Computed values

C8H6Te2 [P21/c] | r2SCAN+D3(BJ) | calculated band gap: 2.11 eV
Ti2PSb [P63/mmc], uniaxial strain ∥ [11-20]: +2%, transverse dimensions constant | HSE12s | calculated band gap: 0.00 eV